Calculated properties

| Compound | System | Method | Remark | Result |
|---|---|---|---|---|
| isolated system of one neutral sodium atom and one neutral zinc atom | lowest electronic state found, relative to the separate atoms | scalar-relativistic CCSD(T) | not checked against measurements | interaction energy (2.8 Å apart) 0.077 eV |
| ligand-exchange pathway from SiF<sub>4</sub> + SiH<sub>2</sub>Cl<sub>2</sub> to SiClF<sub>3</sub> + SiH<sub>2</sub>ClF in the gas phase | - | ωB97M-V//ωB97X-D3(BJ) | not checked against measurements | reaction enthalpy at 298 K 9.0 kJ/mol; Gibbs energy of reaction at 100 °C and 1 bar 2.5 kJ/mol; Gibbs energy of reaction at 200 °C and 1 bar 0.8 kJ/mol; Gibbs energy of reaction at 300 °C and 1 bar -1.0 kJ/mol; Gibbs energy of reaction at 400 °C and 1 bar -2.7 kJ/mol |